Calculated properties

r2SCAN+rVV10 gives the reaction SnCl4 → SnCl3* + Cl* on Ge(100)-(2×1), with one H on each dimer atom (1.28 nm² cell) a Sn–Ge separation at the saddle point for the bond that forms of 2.77 Å, a Cl–Ge separation at the saddle point for the bond that forms of 3.32 Å, a dTS(Sn–Cl) of the bond cleaved in the reaction of 2.48 Å and a lower bound on the saddle-point imaginary frequency of 134 cm^-1.